DFT results

| crystal | system | functional | remark | initial-state O 1s core-level binding energy shift relative to the O average in the defect-free film [eV] | change in the atom's initial-state O 1s binding energy on introducing the defect [eV] |
|---|---|---|---|---|---|
| a-GaZnO (Ga:Zn = 2:1) | O atom (bonded to 2 Ga and 1 Zn; 2.60 Å from the defect) at an O vacancy with one H 3.6 Å away (charge -1; as H on metal; the missing O was bonded to 2 Ga and 1 Zn; the metals nearest to the vacant site are Ga at 1.5 Å, Ga at 1.6 Å, Zn at 2.1 Å, Ga at 3.2 Å and Ga at 3.2 Å) | r2SCAN meta-GGA | not checked against measurements; a learned potential made the glass; metals trap two of the electrons; includes a lasting rearrangement of the glass; without the cell's charged background, about 0.2 eV higher per unit of positive charge; with the core hole its sign may differ | 0.14 | 0.29 |